Simulation summary

Calculations on the magnesium–sulfur complex (MgGa–SO) in beta-Ga2O3 (space group #12) (charge +3, at a 6-fold site of Ga and a 3-fold site of O, C1 symmetry, local vibrational mode: the 2nd highest of 2, mainly a stretch of O-S) with r²SCAN (remark: its lab check passed, but had no case like this; may lie within the host's longitudinal optical band) yield a harmonic frequency shift Δω for ³⁴S relative to ³²S at the defect's sulfur site of -7.2 cm⁻¹.
Calculations on the aluminum–zirconium complex (AlY–ZrY) in cubic Y2O3 (charge +1, C1 symmetry, local vibrational mode: the 2nd highest of 2 found about its light atoms, mostly of atoms other than the defect's Al) with r²SCAN (remark: its lab check passed, but had no case like this; the structure may be metastable in r2SCAN) yield a change in harmonic vibrational frequency on ¹⁸O labelling of one ¹⁶O lying 1.82 Å from the Al of the defect of -17.6 cm⁻¹.
Calculations on the boron–hydrogen complex (B_Ga–H_i) in zincblende GaAs (space group #216) (charge +1, Cs symmetry, local vibrational mode: the 2nd highest of 6, shared by the defect's B and H) with r²SCAN (remark: the structure may be metastable in r2SCAN) yield a Δω_harm (¹¹B→¹⁰B at defect B) of 10.1 cm⁻¹.
With r²SCAN, we obtain for the lanthanum–hydrogen complex (La_Hf–H_i) in monoclinic HfO2 (space group #14) (charge 0, C1 symmetry, local vibrational mode: the 2nd highest of 2, a bend or wag of H across its bond to O) a change in harmonic vibrational frequency on ¹⁸O labelling of one ¹⁶O lying 0.98 Å from the H of the defect of -3.2 cm⁻¹.
Calculations on the gallium–silicon complex (GaZr–SiZr) in m-ZrO2 (charge -1, C1 symmetry, local vibrational mode: the highest of 3) with r²SCAN (remark: its lab check passed, but had no case like this) yield a harmonic vibrational frequency shift on substituting ³⁰Si for the defect's ²⁸Si of -10.3 cm⁻¹.
Calculations on the carbon–selenium complex (CP–SeP) in ZB InP (charge 0, Cs symmetry, local vibrational mode: the 2nd highest of 3) with r²SCAN yield a harmonic vibrational frequency shift on substituting ¹³C for the defect's ¹²C of -19.9 cm⁻¹.
Calculations on C on O's site next to Mg on Hf's site in HfZrO4 (space group Pc) (polar orthorhombic phase, Hf and Zr in alternate (001) planes, charge -2, at a 3-fold site of O, C1 symmetry, local vibrational mode: the only one, mainly a stretch of O-C) with r²SCAN (remark: its lab check passed, but had no case like this) yield a harmonic vibrational frequency shift on substituting ¹³C for the defect's ¹²C of -21.7 cm⁻¹ and a change in harmonic vibrational frequency on ¹⁸O labelling of one ¹⁶O lying 1.52 Å from the C of the defect of -11.1 cm⁻¹.
Calculations on the carbon–hydrogen complex (C_Si–H_i) in zincblende SiGe (an ordered alloy, charge 0, C3v symmetry, local vibrational mode: the 2nd highest of 4, a bend or wag of H across its bond to C, 2-fold degenerate) with r²SCAN yield a H→D isotope shift of the defect's harmonic vibrational frequency of -236.4 cm⁻¹, a ν(H)/ν(D) (harmonic, H → D at the defect) of 1.336 and a harmonic vibrational frequency shift on substituting ¹³C for the defect's ¹²C of -2.5 cm⁻¹.
With r²SCAN, we obtain for the oxygen–oxygen complex (OAs–OAs) in zincblende AlAs (charge +2, C2v symmetry, local vibrational mode: the 8th highest of 10 found about its light atoms, in a phonon gap) (remark: its lab check passed, but had no case like this; further local modes may be missing) a harmonic isotopic frequency shift on replacing ¹⁶O with ¹⁸O at both O sites of the defect of -1.8 cm⁻¹.
Calculations on Al on Ga's site next to a vacancy of Ga in wurtzite GaN (space group P63mc) (charge -3, C1 symmetry, local vibrational mode: the 2nd highest of 5 found about its light atoms, mostly of atoms other than the defect's Al) with r²SCAN (remark: may lie within the host's longitudinal optical band) yield a change in harmonic vibrational frequency upon ¹⁵N labeling of one ¹⁴N located 1.79 Å from the Al of the defect of -15.3 cm⁻¹.
With r²SCAN, we obtain for N on O's site next to Ta on Sn's site in rutile SnO2 (space group P42/mnm) (charge 0, Cs symmetry, local vibrational mode: the only one) (remark: its lab check passed, but had no case like this) a ν_harm(¹⁵N) − ν_harm(¹⁴N) for isotopic substitution of the defect N of -23.5 cm⁻¹ and a harmonic wavenumber shift Δν for ¹⁸O-for-¹⁶O substitution at a neighboring oxygen atom of -2.7 cm⁻¹.
Calculations on the zirconium–hydrogen complex (Zr_Al–H_i) in wurtzite AlN (charge 0, Cs symmetry, local vibrational mode: the 2nd highest of 3) with r²SCAN yield a H→D isotope shift of the defect's harmonic vibrational frequency of -404.7 cm⁻¹ and a ν(H)/ν(D) (harmonic, H → D at the defect) of 1.383.
Calculations on the nitrogen–niobium complex (NSe–NbW) in 2H-WSe2 (2H polytype, at the measured lattice, charge -1, Cs symmetry, local vibrational mode: the 3rd highest of 3) with r²SCAN yield a ν_harm(¹⁵N) − ν_harm(¹⁴N) for isotopic substitution of the defect N of -17.9 cm⁻¹.
With r²SCAN, we obtain for Al on La's site next to Hf on La's site in hexagonal La2O3 (space group P-3m1) (charge +1, C1 but nearly Cs symmetry, local vibrational mode: the highest of 5, mainly a stretch of O-Al) (remark: its lab check passed, but had no case like this) a change in harmonic vibrational frequency on ¹⁸O labelling of one ¹⁶O lying 1.81 Å from the Al of the defect of -26.7 cm⁻¹.
Calculations on the nitrogen–nitrogen complex (NGe–NGe) in Ge-I (at the measured lattice, charge 0, D3d symmetry, local vibrational mode: the 2nd highest of 3, shared by the defect's N and N, 2-fold degenerate) with r²SCAN (remark: a nearby empty level may soften the modes too much; the cell may be too small) yield a Δω_harm (¹⁴N → ¹⁵N at both defect N sites) of -17.5 cm⁻¹.
Calculations on the boron–scandium complex (BSi–ScSi) in 4H-SiC (4H polytype, charge 0, C1 symmetry, local vibrational mode: the 3rd highest of 3, mostly of atoms other than the defect's B, in a phonon gap) with r²SCAN (remark: its lab check passed, but had no case like this) yield a Δω_harm (¹¹B→¹⁰B at defect B) of 1.1 cm⁻¹ and a harmonic wavenumber shift on replacing ¹²C with ¹³C at a neighboring site 1.84 Å from the defect B atom of -10.8 cm⁻¹.
Calculations on the silicon–vacancy complex (SiSb–VSb) in zincblende GaSb (charge 0, C1 symmetry, local vibrational mode: the highest of 3) with r²SCAN yield a harmonic vibrational frequency shift on substituting ³⁰Si for the defect's ²⁸Si of -10.0 cm⁻¹.
Calculations on P on Si's site next to interstitial H in ZrSiO4 (space group I41/amd) (charge 0, Cs symmetry, local vibrational mode: the 2nd highest of 5, a bend or wag of H across its bond to P) with r²SCAN yield a change in harmonic vibrational frequency on ¹⁸O labelling of one ¹⁶O lying 1.63 Å from the P of the defect of -2.7 cm⁻¹.
Calculations on the nitrogen–vacancy complex (NSe–VZn) in zincblende ZnSe (charge -2, C3v symmetry, local vibrational mode: the highest of 2, 2-fold degenerate) with r²SCAN yield a ν_harm(¹⁵N) − ν_harm(¹⁴N) for isotopic substitution of the defect N of -17.2 cm⁻¹.
With r²SCAN, we obtain for C on O's site next to Ga on Al's site in alpha-Al2O3 (space group R-3c) (charge +3, C1 symmetry, local vibrational mode: the 2nd highest of 2, an asymmetric O-C-O stretch) (remark: its lab check passed, but had no case like this) a harmonic vibrational frequency shift on substituting ¹³C for the defect's ¹²C of -20.1 cm⁻¹ and a change in harmonic vibrational frequency on ¹⁸O labelling of one ¹⁶O lying 1.43 Å from the C of the defect of -11.8 cm⁻¹.